First-principles data

With HSE06, we obtain for HfSiO4 (I41/amd) (+1% uniaxial strain along [001]) a unit cell dimension a of 6.540 angstrom, a unit-cell edge length c of 6.006 angstrom, a crystallographic density Dx of 6.996 g/cm³, an average distance from each atom to its closest neighbor of 1.704 angstrom, a distance from hafnium to the furthest atom in its first coordination sphere of 2.266 angstrom and a strain averaged over the two transverse directions of -0.299 %. As measured, unstrained HfSiO4 (hafnon, I41/amd) has a density of 6.97 g/cm³ (calculated from X-ray cell, synthetic). As measured, unstrained HfSiO4 (zircon, I41/amd) has a = 6.572, c = 5.963 Å. With PBEsol, we obtain for L12 FePd3 (Pm-3m) (-2.4% uniaxial strain along [110], other dimensions held) a density of electronic states g(E) within roughly 0.2 eV on either side of the Fermi level of 0.861 states/eV per atom, an average Fermi velocity of 2.794 10⁵ m/s, a spin polarisation near the Fermi level of -51.81 %, a maximum local spin moment of 3.295 Bohr magnetons, an energy relative to the unstrained structure of 9.313 meV atom⁻¹ and an applied uniaxial stress (σ > 0 for tension) of -9.153 GPa. In the lab, unstrained FePd3 (Cu3Au type, Pm-3m) shows an ordered moment of 3.1 μB (for Fe, atomically ordered, neutron diffraction). Calculations on MgPb3S4 (C2/m) with AK13 yield a CBM effective mass of 0.39 m₀. With r2SCAN, we obtain for tetragonal HfNb2In (P4/mmm) a formation energy from the elements of -0.09 eV/atom. With PBEsol0, we obtain for trigonal PbMn2F6 (P-31m) (spins alternating (0001) planes) a net spin moment of 0.00 μB/atom. With BEEF-vdW, we obtain for C6H8N2O2 (P21/c) (at 6 GPa) a computed min. direct gap of 2.157 eV. With rev-vdW-DF2, we obtain for SrGe2I6 (C2/m) (+2% biaxial strain in the (001) plane, other dimensions held) a CBM effective mass of 0.50 m₀. With HSE12, we obtain for Cd5MnPt6 (Immm) a computed Eg of 0.00 eV.